Calculated properties

1. diffusion of the Al vacancy along the Σ5 (310)[001] symmetric tilt grain boundary in θ-CuAl2: DFT-r2SCAN (remark: not checked against measurements) defect formation energy at the boundary minus that of the same defect in bulk CuAl<sub>2</sub> -0.83 eV